[r²SCAN+rVV10 with HSE06 band edges] monoclinic As2Se3 [P21/c], Sn on Se's site, on the 4e site with 2 As neighbours at a mean 2.41 Å (remark: a charge may not be stable): (2-/-) charge transition level above the VBM = 1.74 eV, (2-/-) charge transition level below the CBM = 0.26 eV
[HSE06] atomic titanium adsorbed on suspended monolayer 2H-MoS₂ subjected to 4% equibiaxial tension (remark: such values missed their lab check): (0/+) charge transition level above the VBM = 0.74 eV, donor ionization energy (0/+) = 0.55 eV, ε(+1/0) − E_vac = -5.42 eV
[HSE06] rhombohedral YOF [R-3m], interstitial Si (remark: a lower state may be missing; the host's gap may be too narrow; this method missed its lab check): (0/2+) charge transition level above the VBM = 4.89 eV, (0/2+) charge transition level below the CBM = 1.74 eV, (2-/0) charge transition level above the VBM = 5.03 eV, (2-/0) charge transition level below the CBM = 1.60 eV
[HSE06] 4H-carborundum [P6₃mc], B-for-C substitution (BC), 2a site, CN = 4 (Si), d_avg = 1.89 Å (remark: a charge may not be stable; the host's gap may be too narrow; not checked against measurements): (0/+) charge transition level above the VBM = 0.15 eV, donor ionization energy (0/+) = 2.99 eV, acceptor ionization energy (-/0) = 0.60 eV, (-/0) charge transition level below the CBM = 2.54 eV; vs measured: SiC (4H, P63mc): defect level above the valence band 0.647 eV (for B, acceptor, photoluminescence), defect level above the valence band 300 meV, or 0.3 eV (for B, acceptor, shallowest site)
[dielectric-dependent range-separated hybrid r²SCAN] F on Te's site in free-standing monolayer 2H-MoTe2 (remark: such values missed their lab check): (0/+) charge transition level above the VBM = 0.91 eV, donor ionization energy (0/+) = 0.99 eV, ε(+1/0) − E_vac = -4.49 eV
[HSE06] monoclinic HfO2 [P21/c], interstitial Mn (remark: a lower state may be missing; less sure for a partly filled d or f shell; a charge may not be stable; the host's gap may be too narrow; this method missed its lab check): (0/+) charge transition level above the VBM = 4.96 eV, donor ionization energy (0/+) = 0.73 eV, acceptor ionization energy (-/0) = 5.07 eV, (-/0) charge transition level below the CBM = 0.62 eV
[HISS] α-aluminium oxide [R3̄c], Rh interstitial (Rhᵢ), total spin moment of 0 μB in the +3 charge state and 1 μB in the +2 charge state, with a metastable structure in the +3 charge state (remark: this method missed its lab check): (2+/3+) charge transition level above the VBM = 3.79 eV, (2+/3+) charge transition level below the CBM = 5.66 eV
[DD-RSH-CAM] YAl₃N₄ [Cm], O interstitial (Oᵢ), atomically ordered alloy (remark: a lower state may be missing; this method missed its lab check): (2-/0) charge transition level above the VBM = 2.73 eV, (2-/0) charge transition level below the CBM = 1.54 eV
[r²SCAN with HSE06 band edges] Al₇BN₈ [Cm], vanadium-for-Al substitution, chemically ordered alloy, 4b site, 4 N neighbors, mean bond length 1.90 Å (remark: less sure for a partly filled d or f shell; a charge may not be stable; the carriers may be the host's own; the host's gap may be too narrow; this method missed its lab check): (2-/-) charge transition level above the VBM = 4.82 eV, (2-/-) charge transition level below the CBM = 0.26 eV
[DD-RSH-CAM] rhombohedral aluminum trifluoride, Cl interstitial (Clᵢ) (remark: a lower state may be missing; the host's gap may be too wide; the guest may have taken a host atom's site; this method missed its lab check): acceptor ionization energy (-/0) = 9.05 eV, (-/0) charge transition level below the CBM = 6.47 eV
[DD-RSH-CAM] diamond cubic elemental silicon [Fd3̄m], Re substitutional (ReSi) (remark: spin-orbit coupling matters here, and is left out; less sure for a partly filled d or f shell): acceptor ionization energy (-/0) = 0.43 eV, (-/0) charge transition level below the CBM = 0.66 eV; vs measured: Si (Fd-3m): defect level below the conduction band 0.07 eV (single crystal, for Re, acceptor, DLTS)
[r²SCAN] wurtzite GaN [P63mc], Ag on Ga's site, net spin 2 μB at charge 0 and 1 μB at charge -1 (remark: this method missed its lab check): acceptor ionization energy (-/0) = 0.88 eV, (-/0) charge transition level below the CBM = 1.48 eV